HSE06 predicts that the germanium-beryllium pair (Ge_Si–Be_Si) in 4H-silicon carbide (4H polytype, charge -1, spin 1/2, on the hexagonal site of Si and the hexagonal site of Si, about C1 symmetry, nucleus: C with 4 Si at 1.89 to 1.90 Å, 2.96 Å from the atom with the most spin) has an isotropic ¹³C hyperfine coupling a of 12.0 MHz, an axial ¹³C hyperfine coupling b (A∥ = a + 2b) of 7.61 MHz, a net spin on the atom (in its Voronoi cell) of 0.066 electrons, a net s spin on the atom (in its PAW sphere) of 0.003 electrons and a net p spin on the atom (in its PAW sphere) of 0.041 electrons.

r²SCAN+rVV10 predicts that (benzene)(1,3-cyclohexadiene)ruthenium adsorbed on bare Mo(110) (molecular adsorbate, areal density 0.89 nm⁻²) (remark: partly dissociated, with a bond stretched by over 18%) has a deformation energy of the surface of 0.42 eV and an interaction energy of the deformed adsorbate and surface of -12.84 eV.

r²SCAN with HSE06 band edges + a hydrogenic model with r²SCAN's band mass gives gadolinium replacing zinc (Gd_Zn) in zinc-blende ZnS (under the most favourable growth conditions for the dopant, Δμ_Gd = -3 eV and Δμ_Zn = 0 eV relative to the elemental phases) (remark: the guest's 4f shell is frozen; not checked against measurements) a formation energy with Fermi level at valence band top (charge 0) of 2.95 eV.

RPBE//rev-vdW-DF2 predicts that N transfer from adsorbed HfHNCl to the Hf/N-terminated HfN(100) surface to give HfHCl* and N* has an activation barrier from the adsorbed reactant of 3.13 eV.

RPBE on r²SCAN geometries predicts that Mg on Si's site in TiSi2 [Cmcm] (the lowest of the inequivalent sites) (remark: not checked against measurements) has a solution energy (against bulk Mg and bulk Si) of 0.73 eV.

rev-vdW-DF2//r²SCAN+rVV10 gives the reaction CH3(g) + H* → CH4(g) (abstraction by a radical) at a surface N atom on AlN(000-1) covered with H (three in four outer atoms covered by H, A = 1.00 nm²) (remark: r2SCAN+rVV10 missed its lab check on barriers) an activation barrier (from the adsorbed state) of 0.32 eV, a transition-state energy (relative to the separated reactants) of 0.11 eV and a reverse barrier (from the adsorbed products) of 0.38 eV.

DD-PBE0 on HSE06 geometries gives tantalum replacing gallium (Ta_Ga) in β-gallium oxide (charge +1, spin 1/2, on the Ga site with 6 O at a mean 2.00 Å, about Cs symmetry, nucleus: Ga with 4 O at 1.82 to 1.90 Å, 3.38 Å from the atom with the most spin) (remark: sensitive to the k-mesh; the isotropic part lacks core polarization) an isotropic ⁶⁹Ga hyperfine coupling a of 10.4 MHz and an axial ⁶⁹Ga hyperfine coupling b (A∥ = a + 2b) of 0.59 MHz.

LDA gives a parallel bilayer of GaSe-type AlS on PtS2 in AbC BccB stacking (site order bottom to top, uppercase = anion, coherently strained layers) (remark: not checked against measurements) an energy relative to AbC AbbA stacking of 4.73 meV per unit cell, an interlayer spacing between the facing atomic planes of 2.987 Å, an electrostatic potential step (vacuum above minus below) of 148.7 mV, an interlayer shear mode of rigid layers of 18.7 cm-1 and an interlayer breathing mode of rigid layers of 36.5 cm-1.

HSE06 on r²SCAN geometries predicts that the N knock-on in boron nitride (hexagonal BN structure, atom with 3 B neighbours, 192 atoms at 0 K, lattice from r2SCAN+rVV10, recoil direction [0 -1 1 0.32] (63° from a bond), passing 1.2 Å from the B atom 2.6 Å along the path, one run with a 24.8 eV recoil) (remark: not checked against measurements) has a potential energy over the perfect crystal's (at the trajectory's highest frame) of 20.55 eV.

rev-vdW-DF2 predicts that an ordered monolayer of the carboxylic acid C19H38O2 (R-COOH → RCOO* + H*, R = octadecyl, H* on a surface anion) on bare rutile GeO2(110) (1-molecule cell, 2.8 molecules/nm²) (remark: not checked against measurements; sensitive to the slab's thickness) has a reaction energy per molecule (from the uncoated surface and the gas, negative if favourable) of -3.40 eV and a reaction energy per area (from the uncoated surface and the gas, negative if favourable) of -9.5 eV/nm².

r2SCAN gives Ga on Si's site in WSi2 [I4/mmm] (rich limits set by the pure elements or spontaneous vacancies, ignoring other compounds) (remark: not checked against measurements; may not be converged with the cell's size) a solution energy (W-rich, Ga from bulk Ga) of -0.07 eV and a solution energy (Si-rich, Ga from bulk Ga) of 0.39 eV.

transition-state theory with Eckart tunneling on r²SCAN-D4//ωB97X-D3(BJ) gives the metathesis reaction RhCl(CO)2 + GeH4 → RhH(CO)2 + GeH3Cl in the gas phase (remark: not checked against measurements; overstated, as the saddle lies below the reactants) a log10 of the rate constant in cm³ molecule⁻¹ s⁻¹ (100 °C, high-pressure limit) of -12.7, a log10 of the rate constant in cm³ molecule⁻¹ s⁻¹ (200 °C, high-pressure limit) of -11.7, a log10 of the rate constant in cm³ molecule⁻¹ s⁻¹ (300 °C, high-pressure limit) of -11.3 and a log10 of the rate constant in cm³ molecule⁻¹ s⁻¹ (400 °C, high-pressure limit) of -11.3.

PBEsol on r²SCAN geometries gives manganese replacing boron (Mn_B) in hafnium diboride [P6/mmm] (rich limits from the elemental reference phases or the onset of spontaneous vacancy formation, neglecting secondary compound phases) (remark: not checked against measurements; may not be converged with the cell's size) a solution energy (Hf-rich, Mn from bulk Mn) of 3.53 eV and a solution energy (B-rich, Mn from bulk Mn) of 5.14 eV.

ωB97M-V//ωB97X-D3(BJ) gives the gas-phase dissociation Co(CO)(NO)(thf)⁺ → Co(CO)(NO) + THF⁺ (thf: tetrahydrofuran) (remark: not checked against measurements; spin-contaminated) a dissociation energy at 0 K of 3.94 eV.

RPBE//rev-vdW-DF2 gives the reaction Ru(C6H6)(tmm)* → Ru(CH2C(CH)CH2)(C6H6)* + H* on Ru(0001) precovered with 7.5 CO per nm² (1.59 nm² cell, tmm: trimethylenemethane) an energy of the transition state less that on the clean surface, both relative to the gas of 0.88 eV.

r2SCAN predicts that Zn-doped AlP (F-43m, 3.8×10²⁰ cm⁻³, 1.56% of Al sites substituted) (periodically doped with neutral impurities, r2SCAN cell parameters from before doping, excluding SOC) (remark: not checked against measurements) has a number of free holes per dopant of 1.

r²SCAN molecular dynamics predicts that one impact of a neutral 25 eV Ar atom on partially F-exchanged H–Si(100)-(2×1), one H per dimer atom before 3.4 exchanges of H for F per nm² (straight down the normal, aimed 1.44 Å off the F atom sitting 1.5 Å above the top and 1.75 Å off the Si atom at the top, slab at 0 K, depth measured downward from the host's highest atom, negative above) (remark: one trajectory, not a mean) has a distance from the projectile to its nearest atom (at 39 fs) of 2.06 Å, a distance from the projectile to its nearest atom (at 46.4 fs) of 1.83 Å, a distance from the projectile to its nearest atom (at 79.4 fs) of 2.14 Å, a distance from the projectile to its nearest atom (at 143.9 fs) of 2.61 Å, a distance from the projectile to its nearest atom (at 190.4 fs) of 2.74 Å and a distance from the projectile to its nearest atom (at 244.4 fs) of 3.43 Å.

LDA on r²SCAN+rVV10 geometries predicts that a w-GaN(0001) capacitor with MoO2-terminated SrMoO3(001) electrodes under short-circuit boundary conditions (single-domain ferroelectric 8 cation planes thick, misfit taken up by straining cubic perovskite SrMoO3, abrupt interfaces) (remark: not checked against measurements; a band edge is near the Fermi level in r2SCAN+rVV10, so carriers may spill into the film) has an out-of-plane electric field in the film (negative if it opposes the polarization) of -6.0 MV/cm.

rev-vdW-DF2 predicts that an ordered monolayer of the silanetriol C8H20O3Si (O-H* + R-Si(OH)3 → O-Si(OH)2R* + H2O, R = octyl) on hydroxylated rutile SnO2(110), with 4.7 terminal OH and 4.7 bridging OH per nm² (2-molecule cell, 3.11 molecules/nm²) (remark: this kind of calculation missed its lab check; sensitive to the slab's thickness; the silanes aren't cross-linked) has a monolayer thickness (from the uncoated surface's top atom to the molecules', not counting H) of 7.3 Å.

DD-RSH-CAM gives phosphorus replacing selenium (P_Se) in ordered Mg0.5Zn0.5Se [P-4m2] (alloy with ordered site occupancies) a distance from the P atom to its nearest neighbour, Se (charge +3) of 2.29 Å, a displacement of the P atom from the lattice site (charge +3) of 1.91 Å, a distance from the P atom to its nearest neighbour, Se (charge +2) of 2.26 Å, a displacement of the P atom from the lattice site (charge +2) of 1.20 Å, a distance from the P atom to its nearest neighbour, Se (charge +1) of 2.37 Å and a displacement of the P atom from the lattice site (charge +1) of 0.69 Å.

r²SCAN+rVV10 gives the band of the Ge-O stretch of O bonded to Ge and Mo (one mode per cell) at the reacting site before the step MoO2Cl* → MoO2* + Cl* (earlier: MoO2Cl2 dissociates at its bond to Cl) on clean germanium (100) surface with p(2×2) dimer buckling (cell area 1.3 nm²) a mean length of the stretching bonds of 1.898 Å and a Cartesian force constant between the bond's two atoms (along the bond) of 8.2 eV/Å².

HISS gives the vacancy-gallium pair (Vac_O–Ga_Hf) in ordered Hf0.5Zr0.5O2 [Pc] (O position, neighbour shell 2 Hf + 1 Zr averaging 2.11 Å, spin moment 1 μB at q = +2, 0 μB at q = +1) (remark: the host also self-traps holes; such barriers missed their lab check, and real ones can be far lower) a classical capture barrier from the configuration-coordinate curves (hole capture at charge +1) of 0.04 eV and a Marcus capture barrier (hole capture at charge +1) of 0.04 eV.

HSE06 predicts that substitutional zinc (Zn_Hf) near the interface in an amorphous HfO2-on-InGaZnO4 stack, both layers amorphous (7-coordinated site (all O) in amorphous HfO2, 5.5 Å away from interface 2) (remark: one site in one model; shallow levels aren't counted) has a stable charge with the Fermi level at the VBM of amorphous InGaZnO4 of 0.00 e and a stable charge with the Fermi level at the CBM of amorphous InGaZnO4 of -2 e.

PBEsol on HSE06 geometries predicts that osmium replacing silicon (Os_Si) in beta-silicon nitride (charge -1, spin 1/2, about Cs symmetry, nucleus: Os with 5 N at 1.89 to 2.46 Å, part of the defect and with the most spin) (remark: transition-metal guests' couplings missed their lab check; the orbital term is left out, and may be large; the isotropic part lacks core polarization) has an axial ¹⁸⁹Os hyperfine coupling b (A∥ = a + 2b) of 77.1 MHz.